First-principles data

Task: estimate the HSE06 hybrid DFT result for Al4P2S3 (space group Cmc21).
Answer: computed minimum direct band gap 3.27 eV, mass per unit volume 2.25 g cm⁻³ and decomposition energy (negative if stable) 16 meV/atom